Simulation summary

Calculations on electrons in Er2Si2O7 [C2/m] with r2SCAN + SOC yield a highest power factor over relaxation time (300 K) of 2.9 ×10¹⁰ W/(m K² s), a highest power factor over relaxation time (600 K) of 8.0 ×10¹⁰ W/(m K² s) and a highest power factor over relaxation time (900 K) of 14 ×10¹⁰ W/(m K² s).

With r2SCAN meta-GGA, we obtain for GdTa7O19 [P-6c2] a mean on site force constant (Gd) of 152 N/m, a mean on site force constant (Ta) of 492 N/m and a mean on site force constant (O) of 247 N/m.